Computed values

## Sc4GaAs (space group I422)
r2SCAN results
net magnetic moment: 0.6 μB per atom

## Cs2AgNbSe4 (space group Fddd)
r2SCAN+rVV10 results
lesser of the donor's d share of the valence edge and the acceptor's d share of the conduction edge: 11 %

## Mn2CuBe (space group P4/nmm)
r2SCAN+rVV10 results
volume: 12 Å³ per atom

## LaYCrN4 (space group Cmcm)
r2SCAN results
density: 5.48 g/cm³
energy above competing phases: 62 meV/atom
cohesive energy: 5.69 eV/atom

## La2MnSiO6 (space group R-3)
r2SCAN+U results
largest atomic moment: 4.18 μB
magnetisation: 0.00 T
lead of parallel spins over the best other order: -7 meV per magnetic atom

## ZrNi4Al8 (space group I4/mmm)
r2SCAN results
formation energy: -0.5 eV per atom

## Hf3Cd (space group R3m)
r2SCAN results
volume: 22 Å³ per atom

## beta-Si3N4 (space group P63/m)
PBE results
shear modulus: 120 GPa
Young's modulus: 307 GPa
expt.: shear modulus 123 GPa (β), Young's modulus 310 GPa (ceramic, hot-pressed, Si3N4 > 95%)

## RbCrF4 (space group P4/mbm)
r2SCAN+U results
formation energy: -3.1 eV per atom

## NaPbF3 (space group Cmcm)
r2SCAN+rVV10 results
density: 6.51 g/cm³
energy above competing phases: 31 meV/atom
cohesive energy: 4.10 eV/atom

## Mo3S4 (space group Cm)
r2SCAN results
net magnetic moment: 0.0 μB per atom

## TcCo3P2 (space group P21/m)
r2SCAN+rVV10 results
calculated band gap: 0.0 eV

## CdI2-type VTe2
PBEsol results
formation energy: -0.3 eV per atom

## SrCa2F6 (space group Immm)
r2SCAN results
electronic permittivity by r2SCAN: 2.19

## WCrB4 (space group P6/mmm)
r2SCAN results
net magnetic moment: 0.0 μB per atom

## Na3MnThCl9 (space group R-3)
r2SCAN+U+rVV10 results
volume: 26 Å³ per atom